Computed values

## ordered Hf$_{0.75}$Ti$_{0.25}$SSe in P3m1
PET-MAD-S 1.6+D3(BJ) (machine-learned potential) results
energy of formation: -1.64 eV per atom

## cadmium(II) bromide (CdBr$_2$), two-dimensional crystal
r²SCAN+rVV10 results
electron affinity: 3.64 eV